We ran r2SCAN meta-GGA on HgCr5Se8 (C2/m) and found that its electric field gradient (EFG) V_zz at mercury nuclei is 3.05 ×10²¹ V/m², its η_Q(Hg) is 0.01, its abs(C_Q) for Hg is 28.6 MHz and its highest ν_NQR(Hg) is 14.3 MHz.
We ran r²SCAN+rVV10 on orthorhombic RbTl₂AuO₂ (Pnnm, #58) and found that its electric field gradient (EFG) V_zz at gold nuclei is -48.6 ×10²¹ V/m², its η_Q(Au) is 0.15, its abs(C_Q) for Au is 643 MHz and its highest ν_NQR(Au) is 323 MHz.
We ran r2SCAN meta-GGA on orthorhombic Cr₆Rh₅Ir (Immm, #71) and found that its electric field gradient (EFG) V_zz at iridium nuclei is 5.93 ×10²¹ V/m², its η_Q(Ir) is 0.01, its abs(C_Q) for Ir is 117 MHz and its highest ν_NQR(Ir) is 58.5 MHz.
When orthorhombic La₆GeN₄ (Cmcm, #63) is calculated with r2SCAN meta-GGA, the electric field gradient (EFG) V_zz at germanium nuclei is 6.46 ×10²¹ V/m², the η_Q(Ge) is 0.32, the abs(C_Q) for Ge is 30.6 MHz and the highest ν_NQR(Ge) is 5.06 MHz.
When Sc4NiPt2 (R-3m) is calculated with r2SCAN meta-GGA, the electric field gradient (EFG) V_zz at platinum nuclei is 1.26 ×10²¹ V/m² and the η_Q(Pt) is 0.00.
We ran r²SCAN+rVV10 on RbMgAuSe2 (Cmme) and found that its electric field gradient (EFG) V_zz at gold nuclei is -47.4 ×10²¹ V/m², its η_Q(Au) is 0.53, its abs(C_Q) for Au is 627 MHz and its highest ν_NQR(Au) is 328 MHz.
We ran r2SCAN meta-GGA on orthorhombic TaNbIrPd (Pmmm, #47) and found that its electric field gradient (EFG) V_zz at iridium nuclei is -7.25 ×10²¹ V/m², its η_Q(Ir) is 0.02, its abs(C_Q) for Ir is 143 MHz and its highest ν_NQR(Ir) is 71.6 MHz.
We ran r2SCAN meta-GGA on hexagonal Ta₂Fe₃Pt (P6₃/mmc, #194) and found that its electric field gradient (EFG) V_zz at platinum nuclei is -1.76 ×10²¹ V/m² and its η_Q(Pt) is 0.73.
We ran r2SCAN meta-GGA on MnCuAu2 (P4/mmm) and found that its electric field gradient (EFG) V_zz at gold nuclei is -5.42 ×10²¹ V/m², its η_Q(Au) is 0.00, its abs(C_Q) for Au is 71.7 MHz and its highest ν_NQR(Au) is 35.9 MHz.
When orthorhombic Au₂CuSi (Imm2, #44) is calculated with r2SCAN meta-GGA, the electric field gradient (EFG) V_zz at gold nuclei is -19.0 ×10²¹ V/m², the η_Q(Au) is 0.21, the abs(C_Q) for Au is 251 MHz, the highest ν_NQR(Au) is 126 MHz and the η_Q(Cu) is 0.17.
When MgRhCuAu (Pmmm) is calculated with r2SCAN meta-GGA, the electric field gradient (EFG) V_zz at gold nuclei is 23.7 ×10²¹ V/m² and the η_Q(Au) is 0.27.
When NiIrPt2 (Cmmm) is calculated with r2SCAN meta-GGA, the electric field gradient (EFG) V_zz at iridium nuclei is 2.61 ×10²¹ V/m² and the η_Q(Ir) is 0.77.
When orthorhombic ScPtCu (Cmcm, #63) is calculated with r2SCAN meta-GGA, the electric field gradient (EFG) V_zz at platinum nuclei is -22.6 ×10²¹ V/m² and the η_Q(Pt) is 0.74.
When orthorhombic IrCuZn₂ (Cmmm, #65) is calculated with r2SCAN meta-GGA, the electric field gradient (EFG) V_zz at iridium nuclei is 13.8 ×10²¹ V/m², the η_Q(Ir) is 0.90, the abs(C_Q) for Ir is 273 MHz and the highest ν_NQR(Ir) is 154 MHz.
We ran r²SCAN+U+rVV10 on orthorhombic Cs₂CoAuI₆ (Fmmm, #69) and found that its electric field gradient (EFG) V_zz at gold nuclei is -16.3 ×10²¹ V/m², its η_Q(Au) is 0.06, its abs(C_Q) for Au is 215 MHz and its highest ν_NQR(Au) is 108 MHz.
When tetragonal Nb₁₄FePt (P4/mmm, #123) is calculated with r2SCAN meta-GGA, the electric field gradient (EFG) V_zz at iron nuclei is -0.06 ×10²¹ V/m², the electric field gradient (EFG) V_zz at platinum nuclei is 1.85 ×10²¹ V/m² and the η_Q(Pt) is 0.00.
We ran r2SCAN meta-GGA on orthorhombic Pd₃Pt₂Au₃ (Immm, #71) and found that its electric field gradient (EFG) V_zz at platinum nuclei is -5.31 ×10²¹ V/m² and its η_Q(Pt) is 0.36.
When monoclinic Rb₂Hg₂Te₂Se (C2/m, #12) is calculated with r²SCAN+rVV10, the electric field gradient (EFG) V_zz at mercury nuclei is 19.1 ×10²¹ V/m² and the η_Q(Hg) is 0.09.
We ran r2SCAN meta-GGA on orthorhombic Ba₄MgSbO₈ (Cmmm, #65) and found that its electric field gradient (EFG) V_zz at magnesium nuclei is -0.46 ×10²¹ V/m², its η_Q(Mg) is 0.35, its abs(C_Q) for Mg is 2.20 MHz, its highest ν_NQR(Mg) is 0.644 MHz, its electric field gradient (EFG) V_zz at antimony nuclei is 1.28 ×10²¹ V/m² and its η_Q(Sb) is 0.34.
We ran r2SCAN meta-GGA on tetragonal MgCo₂IrC (P4/mmm, #123) and found that its electric field gradient (EFG) V_zz at iridium nuclei is -22.3 ×10²¹ V/m², its η_Q(Ir) is 0.00, its abs(C_Q) for Ir is 439 MHz and its highest ν_NQR(Ir) is 220 MHz.
We ran r2SCAN meta-GGA on tetragonal HfZr₂Au (P4/mmm, #123) and found that its electric field gradient (EFG) V_zz at gold nuclei is -17.8 ×10²¹ V/m², its η_Q(Au) is 0.00, its abs(C_Q) for Au is 235 MHz and its highest ν_NQR(Au) is 118 MHz.
When tetragonal LaPtSi₃ (I4mm, #107) is calculated with r2SCAN meta-GGA, the electric field gradient (EFG) V_zz at platinum nuclei is -3.28 ×10²¹ V/m² and the η_Q(Pt) is 0.00.
When tetragonal NbRhPdPt (I4̄m2, #119) is calculated with r2SCAN meta-GGA, the electric field gradient (EFG) V_zz at platinum nuclei is 6.13 ×10²¹ V/m² and the η_Q(Pt) is 0.00.
We ran r2SCAN meta-GGA on PdPtAgAu (R3m) and found that its electric field gradient (EFG) V_zz at gold nuclei is 6.07 ×10²¹ V/m², its η_Q(Au) is 0.00, its abs(C_Q) for Au is 80.3 MHz and its highest ν_NQR(Au) is 40.1 MHz.
We ran r2SCAN meta-GGA on Ni4Rh7Ir (P-1) and found that its electric field gradient (EFG) V_zz at iridium nuclei is -3.96 ×10²¹ V/m², its η_Q(Ir) is 0.48, its abs(C_Q) for Ir is 78.2 MHz and its highest ν_NQR(Ir) is 40.6 MHz.
When cubic Sc₃Au₃Sb₄ (I4̄3d, #220) is calculated with r2SCAN meta-GGA, the electric field gradient (EFG) V_zz at gold nuclei is 2.08 ×10²¹ V/m² and the η_Q(Au) is 0.00.
We ran r2SCAN meta-GGA on tetragonal La₂AuGa₇ (P4mm, #99) and found that its electric field gradient (EFG) V_zz at gold nuclei is -1.13 ×10²¹ V/m², its η_Q(Au) is 0.00, its abs(C_Q) for Au is 14.9 MHz and its highest ν_NQR(Au) is 7.45 MHz.
We ran r2SCAN meta-GGA on rhombohedral Sr₂NiIrZn₆ (R3̄m, #166) and found that its electric field gradient (EFG) V_zz at iridium nuclei is 3.49 ×10²¹ V/m², its η_Q(Ir) is 0.03, its abs(C_Q) for Ir is 68.9 MHz and its highest ν_NQR(Ir) is 34.4 MHz.
When RuRhPt (Pmmn) is calculated with r2SCAN meta-GGA, the electric field gradient (EFG) V_zz at platinum nuclei is 1.35 ×10²¹ V/m² and the η_Q(Pt) is 0.31.
When rhombohedral Tl₂PbHgCl₆ (R3, #146) is calculated with r²SCAN+rVV10, the electric field gradient (EFG) V_zz at mercury nuclei is 3.75 ×10²¹ V/m², the η_Q(Hg) is 0.00, the abs(C_Q) for Hg is 35.1 MHz and the highest ν_NQR(Hg) is 17.6 MHz.
We ran r2SCAN meta-GGA on tetragonal Mg₄PtAu (P4/mmm, #123) and found that its electric field gradient (EFG) V_zz at gold nuclei is -2.90 ×10²¹ V/m², its η_Q(Au) is 0.00, its abs(C_Q) for Au is 38.4 MHz and its highest ν_NQR(Au) is 19.2 MHz.
When orthorhombic Na₃PtH₄ (Cmcm, #63) is calculated with r2SCAN meta-GGA, the electric field gradient (EFG) V_zz at platinum nuclei is 29.1 ×10²¹ V/m² and the η_Q(Pt) is 0.01.